Simulation summary

HSE predicts that the C_O–F_O complex in c-In₂O₃ (charge 0, spin 1/2, about C1 symmetry, nucleus: In with 5 O at 2.15 to 2.33 Å and 1 C at 2.21 Å, 2.21 Å from the atom with the most spin) (remark: this charge is never the stable one; the isotropic part lacks core polarization) has a principal ¹¹⁵In hyperfine value (smallest in size) of -0.02 MHz, a principal ¹¹⁵In hyperfine value (middle in size) of -0.85 MHz and a principal ¹¹⁵In hyperfine value (largest in size) of 46.4 MHz.
HSE predicts that the In_Hf–N_O complex in monoclinic HfO₂ (charge +1, spin 1/2, on the O site with 3 Hf at a mean 2.08 Å, about C1 symmetry, nucleus: In with 6 O at 2.09 to 2.31 Å, part of the defect, 3.1 Å from the atom with the most spin) (remark: the isotropic part lacks core polarization) has a principal ¹¹⁵In hyperfine value (smallest in size) of 0.98 MHz, a principal ¹¹⁵In hyperfine value (middle in size) of 1.15 MHz and a principal ¹¹⁵In hyperfine value (largest in size) of 2.41 MHz.
HSE predicts that Na_In in InP (charge -1, spin 1/2, about C3v symmetry, nucleus: In with 4 P at 2.50 to 2.58 Å, 5.17 Å from the atom with the most spin, mean of 6 alike) (remark: the isotropic part lacks core polarization) has a principal ¹¹⁵In hyperfine value (smallest in size) of -5.67 MHz, a principal ¹¹⁵In hyperfine value (middle in size) of -5.95 MHz and a principal ¹¹⁵In hyperfine value (largest in size) of -6.44 MHz.